DFT results

- monoclinic ZrO2, Al substituting for Zr paired with Al substituting for Zr: DFT-HSE06 ε(0/−2) − Ev 1.82 eV, Ec − ε(0/−2) 3.39 eV